a shorted capacitor of wurtzite Al0.86Sc0.14N (0001) between Pt(111) electrodes (8 cation planes thick, ordered alloy with zigzag chains of the rarer cation, fcc Pt strained to fit the film, abrupt single-domain model, at the interface that the polarization points toward) was studied in r²SCAN+rVV10 (remark: not checked against measurements), where its density of atomic contacts across the interface between film-side Al and electrode-side Pt equals 16.4 per nm², its shortest Al(film)–Pt(electrode) distance equals 2.48 angstrom, its average contact length d_avg from aluminum in the film to platinum in the electrode equals 2.71 angstrom, its density of atomic contacts across the interface between film-side Sc and electrode-side Pt equals 4.9 per nm², its shortest Sc(film)–Pt(electrode) distance equals 2.72 angstrom and its average contact length d_avg from scandium in the film to platinum in the electrode equals 2.89 angstrom.
(0001)-oriented wurtzite Al₀.₆₇Sc₀.₃₃N between shorted (111)-oriented platinum electrodes (8 cation planes thick, ordered alloy with zigzag chains of the rarer cation, fcc Pt strained to fit the film, abrupt single-domain model, with 1/3 H added for each outermost cation at its top interface, polarized toward the top interface, at the interface that the polarization points away from) was studied in r²SCAN+rVV10 (remark: not checked against measurements), where its density of atomic contacts across the interface between film-side Al and electrode-side Pt equals 21.7 per nm², its shortest Al(film)–Pt(electrode) distance equals 3.03 angstrom and its average contact length d_avg from aluminum in the film to platinum in the electrode equals 3.05 angstrom.